{"compound": "MgO", "space_group": "Fm-3m", "system": "Li on Mg's site next to Na on Mg's site, charge 0, spin 1, about C2v symmetry, nucleus: Mg with 6 O at 2.07 to 2.15 Å, 2.15 Å from the atom with the most spin, mean of 4 alike", "method": "r²SCAN on HSE06 geometries", "remark": "HSE06, which gave the structure, may spread the hole too far; the isotropic part lacks core polarization", "isotropic ²⁵Mg hyperfine coupling a [MHz]": 1.14, "axial ²⁵Mg hyperfine coupling b (A∥ = a + 2b) [MHz]": -0.06}